Simulation summary

crystal, case, method, remark, result
vacuum-separated HfO2 (100) slab containing 6 cation planes and constructed from the antipolar orthorhombic structure (space group Pbca), "indexing cell 10.0 Å × 5.2 Å × 5.0 Å, O-to-NH substitution density of 2 per 26 Å² per side", r2SCAN on r2SCAN+rVV10 geometries, not checked against measurements; sensitive to the arrangement of H, absolute electrostatic potential energy difference between the vacuum regions on either side of the slab 0.00 eV
free-standing (112) slab of tetragonal (P42/nmc) ZrO2 with 8 cation layers, "indexed in a 3.6 × 3.6 × 5.2 Å basis, double-sided HF adsorption, 1 per side per 37 Å² cell", r2SCAN+rVV10, not checked against measurements; it may have no barrier to the lower form; sensitive to the arrangement of H; only metastable, "absolute electrostatic potential energy difference between the vacuum regions on either side of the slab 0.00 eV; change in ionization potential relative to the bare film (from the bulk VBM, averaged over both surfaces) 2.39 eV"